Q: What does OFR2 give for Na3NbS2Se2 (space group Fmm2)?
A: The mean atomic volume is 23.4 Å3/atom.